Ru in place of one Si atom 3.1 Å below the Ni-terminated δ-Ni2Si(100) surface (axes b < a < c) was studied in rev-vdW-DF2 (remark: a whole plane shifted sideways, so it may depend on the slab's size), where its height of Ru relative to the top atomic plane of the clean surface equals -2.90 angstrom, its off-site relaxation distance of ruthenium equals 0.23 angstrom, its d<sub>min</sub>(Ru–Ni) equals 2.37 angstrom, its d<sub>min</sub>(Ru–Si) equals 2.45 angstrom, its Bader effective charge of Ru equals -0.18 e and its maximum host-atom displacement equals 0.73 angstrom.
Ti(0001) with one Ti atom 2.2 Å below the surface replaced by Ru was studied in rev-vdW-DF2 (remark: magnetic, but relaxed without spin; run without spin, though it may be magnetic; a whole plane shifted sideways, so it may depend on the slab's size), where its height of Ru relative to the top atomic plane of the clean surface equals -2.33 angstrom, its off-site relaxation distance of ruthenium equals 0.47 angstrom, its d<sub>min</sub>(Ru–Ti) equals 2.48 angstrom, its Bader effective charge of Ru equals -2.15 e and its maximum host-atom displacement equals 0.57 angstrom.
Within rev-vdW-DF2, substitutional Ru at the Mo site 2.4 Å below the Si-terminated Mo<sub>3</sub>Si(110) surface is found to have a height of Ru relative to the top atomic plane of the clean surface of -2.42 angstrom, an off-site relaxation distance of ruthenium of 0.05 angstrom, a d<sub>min</sub>(Ru–Si) of 2.47 angstrom, a d<sub>min</sub>(Ru–Mo) of 2.51 angstrom, a Bader effective charge of Ru of -0.62 e and a maximum host-atom displacement of 0.12 angstrom.
Within rev-vdW-DF2, a substitutional Ru atom in the top layer of Mo(100) is found to have a height of Ru relative to the top atomic plane of the clean surface of -0.12 angstrom, an off-site relaxation distance of ruthenium of 0.25 angstrom, a d<sub>min</sub>(Ru–Mo) of 2.60 angstrom, a Bader effective charge of Ru of -0.67 e and a maximum host-atom displacement of 0.27 angstrom.
Ru in place of one Si atom 6.1 Å below the Si-terminated CoSi2(111) surface was studied in rev-vdW-DF2, where its height of Ru relative to the top atomic plane of the clean surface equals -6.07 angstrom, its off-site relaxation distance of ruthenium equals 0.03 angstrom, its d<sub>min</sub>(Ru–Co) equals 2.32 angstrom, its d<sub>min</sub>(Ru–Si) equals 2.67 angstrom, its Bader effective charge of Ru equals -0.12 e and its maximum host-atom displacement equals 0.08 angstrom.
Within rev-vdW-DF2, Ru_Mo in MoSi<sub>2</sub>(112) (tetragonal, Si-terminated, site depth 3.1 Å) is found to have a height of Ru relative to the top atomic plane of the clean surface of -3.14 angstrom, an off-site relaxation distance of ruthenium of 0.07 angstrom, a d<sub>min</sub>(Ru–Si) of 2.55 angstrom, a Bader effective charge of Ru of -0.69 e and a maximum host-atom displacement of 0.21 angstrom.
Pd(100) with one Pd atom 3.9 Å below the surface replaced by Ru was studied in rev-vdW-DF2, where its height of Ru relative to the top atomic plane of the clean surface equals -3.88 angstrom, its off-site relaxation distance of ruthenium equals 0.00 angstrom, its d<sub>min</sub>(Ru–Pd) equals 2.72 angstrom, its Bader effective charge of Ru equals 0.33 e and its maximum host-atom displacement equals 0.04 angstrom.
Within rev-vdW-DF2, Ir(100) with one Ir atom 3.8 Å below the surface replaced by Ru (remark: the real surface reconstructs, unlike this one) is found to have a height of Ru relative to the top atomic plane of the clean surface of -3.78 angstrom, an off-site relaxation distance of ruthenium of 0.01 angstrom, a d<sub>min</sub>(Ru–Ir) of 2.71 angstrom, a Bader effective charge of Ru of 0.30 e and a maximum host-atom displacement of 0.01 angstrom.
Within rev-vdW-DF2, Ru in place of one Rh atom 4.0 Å below the Rh(110) surface is found to have a height of Ru relative to the top atomic plane of the clean surface of -3.96 angstrom, an off-site relaxation distance of ruthenium of 0.01 angstrom, a d<sub>min</sub>(Ru–Rh) of 2.64 angstrom, a Bader effective charge of Ru of 0.24 e and a maximum host-atom displacement of 0.02 angstrom.
Within rev-vdW-DF2, the Si-terminated NiSi<sub>2</sub>(111) slab with one Ru atom substituted for Si in its uppermost atomic plane (ruthenium relaxes away from the ideal site) is found to have a height of Ru relative to the top atomic plane of the clean surface of -2.28 angstrom, an off-site relaxation distance of ruthenium of 2.28 angstrom, a d<sub>min</sub>(Ru–Si) of 2.41 angstrom, a d<sub>min</sub>(Ru–Ni) of 2.71 angstrom, a Bader effective charge of Ru of -0.66 e and a maximum host-atom displacement of 0.21 angstrom.
Ru substituting for one Ni atom at a depth of 4.2 Å in Al/Ni-terminated NiAl(110) was studied in rev-vdW-DF2, where its height of Ru relative to the top atomic plane of the clean surface equals -4.14 angstrom, its off-site relaxation distance of ruthenium equals 0.01 angstrom, its d<sub>min</sub>(Ru–Al) equals 2.52 angstrom, its d<sub>min</sub>(Ru–Ni) equals 2.87 angstrom, its Bader effective charge of Ru equals -2.70 e and its maximum host-atom displacement equals 0.06 angstrom.
the Al-terminated Al<sub>3</sub>Ti(110) slab with one Ru atom substituted for Al in its uppermost atomic plane was studied in rev-vdW-DF2, where its height of Ru relative to the top atomic plane of the clean surface equals -0.18 angstrom, its off-site relaxation distance of ruthenium equals 0.18 angstrom, its d<sub>min</sub>(Ru–Al) equals 2.47 angstrom, its d<sub>min</sub>(Ru–Ti) equals 2.65 angstrom, its Bader effective charge of Ru equals -2.12 e and its maximum host-atom displacement equals 0.12 angstrom.